Simulation summary

* MgSi3 (space group R-3m): DFT-r2SCAN net magnetization 0.00 μ_B/atom
* ferric fluoride (space group Pmma, #51), (0 0 1) slab: DFT-r2SCAN E_vac − E_VBM 8.89 eV